gas-phase reaction VBr4 → VBr3 + Br; ωB97M(2)//PBE0-D3(BJ) (remark: the program warned about an electronic state); bond dissociation enthalpy at 298 K 271.9 kJ/mol
the gas-phase reaction W(vinyl)F5 → WF5 + vinyl; r2SCAN-D4//PBE0-D3(BJ) (remark: not checked against measurements); bond dissociation enthalpy at 298 K 247.4 kJ/mol
the gas-phase reaction Ca(mmp)2 → Ca(mmp) + mmp, mmp: 1-methoxy-2-methyl-2-propoxo; PBE0-D3(BJ) (remark: not checked against measurements); bond dissociation enthalpy at 298 K 435.4 kJ/mol; reaction entropy at 298 K and 1 bar 199 J/(mol K)
gas-phase reaction NbCl4I → NbCl4 + I; CCSD(T)//PBE0-D3(BJ) (remark: not checked against measurements); bond dissociation enthalpy at 298 K 143.5 kJ/mol
gas-phase reaction LaCl2(NEtMe) → LaCl2 + NEtMe; PBE0-D3(BJ) (remark: not checked against measurements); bond dissociation enthalpy at 298 K 357.0 kJ/mol; reaction entropy at 298 K and 1 bar 178 J/(mol K)
gas-phase reaction BiMe2(SH) → BiMe2 + SH; ωB97M(2)//PBE0-D3(BJ) (remark: not checked against measurements); bond dissociation enthalpy at 298 K 248.8 kJ/mol
gas-phase reaction Ge(OMe)4 → Ge(OMe)3 + OMe; CCSD(T)//PBE0-D3(BJ) (remark: not checked against measurements); bond dissociation enthalpy at 298 K 394.4 kJ/mol
gas-phase reaction SbCl2(OH) → SbCl2 + OH; ωB97M-V//PBE0-D3(BJ) (remark: not checked against measurements); bond dissociation enthalpy at 298 K 352.5 kJ/mol; Gibbs energy of reaction at 298 K and 1 bar 308 kJ/mol; Gibbs energy of reaction at 500 K and 1 bar 278 kJ/mol; Gibbs energy of reaction at 700 K and 1 bar 248 kJ/mol
gas-phase reaction GaCl → Ga + Cl; ωB97M-V//PBE0-D3(BJ) (remark: not checked against measurements); bond dissociation enthalpy at 298 K 461.0 kJ/mol; Gibbs energy of reaction at 298 K and 1 bar 433 kJ/mol; Gibbs energy of reaction at 500 K and 1 bar 414 kJ/mol; Gibbs energy of reaction at 700 K and 1 bar 393 kJ/mol
gas-phase reaction AuMe3(NCMe) → AuMe3 + MeCN, NCMe: acetonitrile; PBE0-D3(BJ) (remark: this method missed its lab check); bond dissociation enthalpy at 298 K 84.1 kJ/mol; reaction entropy at 298 K and 1 bar 135 J/(mol K)
the gas-phase reaction Pd(triaz)2 → Pd(triaz) + triaz, triaz: 1,3-diisopropyltriazenido; r2SCAN-D4//PBE0-D3(BJ) (remark: not checked against measurements); bond dissociation enthalpy at 298 K 315.6 kJ/mol
gas-phase reaction Ta(OMe)5 → Ta(OMe)4 + OMe; ωB97M(2)//PBE0-D3(BJ) (remark: not checked against measurements); bond dissociation enthalpy at 298 K 433.9 kJ/mol
the gas-phase reaction SeCl(NMe2) → SeCl + NMe2; PBE0-D3(BJ) (remark: not checked against measurements); bond dissociation enthalpy at 298 K 224.7 kJ/mol; reaction entropy at 298 K and 1 bar 169 J/(mol K)
gas-phase reaction BMe2(SH) → BMe2 + SH; CCSD(T)//PBE0-D3(BJ) (remark: not checked against measurements); bond dissociation enthalpy at 298 K 454.7 kJ/mol
the gas-phase reaction Rh(hfac)(CO)2 → Rh(hfac)(CO) + CO, hfac: hexafluoroacetylacetonato; ωB97M(2)//PBE0-D3(BJ) (remark: not checked against measurements); bond dissociation enthalpy at 298 K 225.4 kJ/mol
gas-phase reaction Mo(NMe2)6 → Mo(NMe2)5 + NMe2; r2SCAN-D4//PBE0-D3(BJ) (remark: not checked against measurements); bond dissociation enthalpy at 298 K 185.1 kJ/mol
gas-phase reaction ScCp2(tBu) → ScCp2 + tBu; ωB97M-V//PBE0-D3(BJ) (remark: not checked against measurements); bond dissociation enthalpy at 298 K 199.8 kJ/mol; Gibbs energy of reaction at 298 K and 1 bar 133 kJ/mol; Gibbs energy of reaction at 500 K and 1 bar 90 kJ/mol; Gibbs energy of reaction at 700 K and 1 bar 47 kJ/mol
the gas-phase reaction TiEt(NMe2)3 → Ti(NMe2)3 + Et; CCSD(T)//PBE0-D3(BJ); bond dissociation enthalpy at 298 K 265.2 kJ/mol
gas-phase reaction Se(SiMe3)Cl → SeCl + SiMe3; r2SCAN-D4//PBE0-D3(BJ); bond dissociation enthalpy at 298 K 311.7 kJ/mol
gas-phase reaction RhBr → Rh + Br; ωB97M-V//PBE0-D3(BJ) (remark: not checked against measurements; unsure, as CCSD(T) disagrees; spin-orbit coupling is treated only roughly; spin-contaminated; a ground state's spin is unsure); bond dissociation enthalpy at 298 K 310.0 kJ/mol; Gibbs energy of reaction at 298 K and 1 bar 282 kJ/mol; Gibbs energy of reaction at 500 K and 1 bar 263 kJ/mol; Gibbs energy of reaction at 700 K and 1 bar 243 kJ/mol
gas-phase reaction GeMe3Cl → GeMe3 + Cl; PBE0-D3(BJ); bond dissociation enthalpy at 298 K 433.1 kJ/mol; reaction entropy at 298 K and 1 bar 138 J/(mol K)
gas-phase reaction Al(NiPr2)3 → Al(NiPr2)2 + NiPr2; r2SCAN-D4//PBE0-D3(BJ) (remark: not checked against measurements); bond dissociation enthalpy at 298 K 326.3 kJ/mol
gas-phase reaction BMe2(CH2SiMe3) → BMe2 + CH2SiMe3; CCSD(T)//PBE0-D3(BJ) (remark: not checked against measurements); bond dissociation enthalpy at 298 K 438.5 kJ/mol
gas-phase reaction SiBr(NMe2)3 → SiBr(NMe2)2 + NMe2; CCSD(T)//PBE0-D3(BJ) (remark: not checked against measurements); bond dissociation enthalpy at 298 K 409.3 kJ/mol
gas-phase reaction TeH(SiH3) → TeH + SiH3; ωB97M(2)//PBE0-D3(BJ) (remark: spin-orbit coupling is treated only roughly); bond dissociation enthalpy at 298 K 264.7 kJ/mol
gas-phase reaction Zr(SiH3)Cl3 → ZrCl3 + SiH3; ωB97M(2)//PBE0-D3(BJ) (remark: not checked against measurements); bond dissociation enthalpy at 298 K 227.1 kJ/mol
gas-phase reaction InCl2(NMe2) → InCl(NMe2) + Cl; CCSD(T)//PBE0-D3(BJ) (remark: not checked against measurements); bond dissociation enthalpy at 298 K 357.6 kJ/mol
gas-phase reaction Ti(NMe2)2(OH)2 → Ti(NMe2)(OH)2 + NMe2; ωB97M(2)//PBE0-D3(BJ) (remark: not checked against measurements); bond dissociation enthalpy at 298 K 306.7 kJ/mol
the gas-phase reaction SeMe(OH) → SeMe + OH; r2SCAN-D4//PBE0-D3(BJ) (remark: not checked against measurements); bond dissociation enthalpy at 298 K 258.0 kJ/mol
gas-phase reaction AuMe(PEt3) → AuMe + PEt3; CCSD(T)//PBE0-D3(BJ); bond dissociation enthalpy at 298 K 194.0 kJ/mol
gas-phase reaction Fe(iPr-amd)3 → Fe(iPr-amd)2 + iPr-amd, iPr-amd: N,N'-diisopropylacetamidinato; r2SCAN-D4//PBE0-D3(BJ) (remark: not checked against measurements; a ground state's spin is unsure); bond dissociation enthalpy at 298 K 200.6 kJ/mol
gas-phase reaction RuBr → Ru + Br; PBE0-D3(BJ) (remark: not checked against measurements; spin-orbit coupling is treated only roughly); bond dissociation enthalpy at 298 K 300.6 kJ/mol; reaction entropy at 298 K and 1 bar 99 J/(mol K)